Computed values

| crystal | case | theory | remark | distance between Ta and its nearest neighbor Se in the -2 charge state [Å] | Δr(Ta) from the lattice site, q = -2 [Å] |
|---|---|---|---|---|---|
| monoclinic arsenic selenide | Ta<sub>As</sub> center, 4e position, CN = 3 (Se), average neighbour distance 2.42 Å | r2SCAN+rVV10 | this charge state isn't settled | 2.51 | 0.87 |